Computed values

Task: estimate the PBEsol result for Si4Sn3Ge in Pm.
Answer: formation energy referenced to the R-3m phases of SiSn and SiGe 24.85 meV/atom

Q: What does PBEsol give for Si2SnGe in P21/m?
A: The formation energy referenced to the R-3m phases of SiSn and SiGe is 22.14 meV/atom.